With r2SCAN ΔSCF on r2SCAN+rVV10 geometries, we obtain for a C atom (in C7H5CoO2; bonded to H, 2 C and Co; one of 5 alike) of reacted CoCp(CO)2 (turned into C7H7CoNO2 (with NH2 from the slab, on Hf)) on aminated monoclinic HfO₂(001) with 3.8 × 10¹⁴ cm⁻² bridging NH₂ and 3.8 × 10¹⁴ cm⁻² bridging OH (adsorption density 0.95 nm⁻²) (remark: not checked against measurements; the surface is metastable, as it has a lower form; other products may be lower) an initial-state part of the C 1s shift (relative to C bonded to H, 2 C and Co in gaseous CoCp(CO)2) of -0.75 eV.
Calculations on the breaking of the Ge-Se bond in a cluster model of GeSe, GeH₂(OH)-SeGeH₃, on reaction with HBr in the aqueous phase (direct reaction with 1 M pre-associated etchant without forming an adduct, 3 extra explicit solvent waters) with PBE0-D3(BJ)/SMD//B3LYP-D4 (remark: this method missed its lab check) yield a Gibbs energy of the reactant complex relative to the separated reactants (25 °C) of 5.5 kJ/mol and a Gibbs energy of the product complex relative to the separated reactants (25 °C) of 47.1 kJ/mol.